DFT results

compound & case & theory & remark & distance of closest approach (at 1 eV) [Å] & distance of closest approach (at 3 eV) [Å] & distance of closest approach (at 10 eV) [Å] & distance of closest approach (at 30 eV) [Å] & distance of closest approach (at 100 eV) [Å] & distance of closest approach (at 300 eV) [Å] \\
\hline
isolated system of one neutral carbon atom and one neutral argon atom & head-on approach along the lowest potential curve found, at the stated c.m. energy & scalar-relativistic Hartree-Fock & not checked against measurements & 2.008 & 1.605 & 1.238 & 0.990 & 0.747 & 0.513 \\